Compound	Symmetry	System	Method	Remark	Ionization potential (IP) [eV]	experimental value
cadmium(II) oxide	-	thin (101)-oriented layer, thickness of about 10 Å, with substitution of the outermost Cd by Hg	HISS	-	7.3	-
monoclinic HgMg2Se3	Cc, monoclinic	(010) facet, film 12.7 angstroms in thickness	r2SCAN	-	6.3	-
orthorhombic ZnCd2SeTe2	Cmc21, orthorhombic	(100) facet, film 6.6 angstroms in thickness	PBEsol	-	5.5	-
tetragonal ordered CdS0.4Se0.6	I-4m2, tetragonal	(100) facet, film 4.2 angstroms in thickness	PBEsol	-	5.7	-
hexagonal ordered CaCuP0.5As0.5	P-6m2, hexagonal	(11-20) facet, film 4.1 angstroms in thickness	HSE06	-	4.2	-
tetragonal VZn2AcN4	I-42m, tetragonal	(100) facet, film 13.4 angstroms in thickness	PBEsol	-	5.2	-
ZrP2O6F2	-	neutral F vacancy in a sheet, 33-atom cell	r2SCAN	doubtful	6.7	-
Mg2C	Fm-3m	(111) surface, 15.7 Å film	LDA	-	2.8	-
hexagonal ordered K2Mg0.5Cd0.5Sn	P-6m2, hexagonal	(11-20) facet, film 10.4 angstroms in thickness	HSE06	-	3.0	-
monoclinic bismuth oxyselenide	C2/c, monoclinic	(100) facet, film 4.1 angstroms in thickness	PBEsol	-	4.6	Bi2O2Se (I4/mmm): ionisation energy = 5.1 eV (n-type, valence band level)
Ag2HgSnS3Te	Cm	(010) surface, 4.1 Å film	HSE06	-	6.4	-
tetragonal CdK2GeSe4	I-42m, tetragonal	(001) facet, film 16.9 angstroms in thickness	r2SCAN+D3(BJ)-ATM	-	5.6	-
rhombohedral LuYO3	R3c, rhombohedral	(11-20) facet, film 11.4 angstroms in thickness	r2SCAN+D3(BJ)	-	5.8	-
orthorhombic ordered Cd0.8Hg0.2Se0.2Te0.8	Imm2, orthorhombic	(100) facet, film 9.1 angstroms in thickness	mTASK	-	5.5	-
monoclinic Ag2Ca3F8	P2/m, monoclinic	(100) facet, film 13.3 angstroms in thickness	vdW-DF3-opt1	-	5.9	-
cubic cesium hexachloroselenate	Fm-3m, cubic	(110) facet, film 14.5 angstroms in thickness	r2SCAN	-	7.0	-